Computed values

Cl/Al(110) with 13.3 Cl atoms nm⁻² adsorbed on the originally clean surface, 0.90 nm² cell by r2SCAN+rVV10 (remark: a rebuilt layer, which a real surface needn't reach; from a provisional projection) -> average back-bond ICOHP to Al before surface modification (bonds that stay intact, surface Al that receives 1 added Cl) -2.15 eV, ⟨ICOHP⟩ of intact Al–Al backbonds, after modification, surface Al with 1 added Cl -2.30 eV
bare NiAl(110) following bromine adsorption, 17.3 × 10¹⁴ cm⁻² Br added, 0.92 nm² cell by r2SCAN+rVV10 (remark: a rebuilt layer, which a real surface needn't reach; from a provisional projection) -> ICOHP_avg,before of retained Ni–Al back bonds for surface Ni that ends up bonded to 1 added Br -1.53 eV, mean ICOHP of the intact Ni–Al back bonds after modification, for surface Ni bonded to 1 added Br -1.70 eV
(0001) surface of α-Al2O3 with 15.3 HCl per nm² adsorbed on the clean surface, 1.37 nm² cell by r2SCAN+rVV10 (remark: a rebuilt layer, which a real surface needn't reach; from a provisional projection) -> ⟨ICOHP⟩ of intact O–Al back bonds before modification (lifted surface O bearing 1 added H) -6.48 eV, avg. intact O-Al back-bond ICOHP (after modification, lifted surface O bonded to 1 added H) -5.31 eV